- boron nitride (BN) [Fmm2], 2D sheet, 4 monolayers: rev-vdW-DF2 directionally averaged hole effective mass (harmonic mean) 0.727 m_e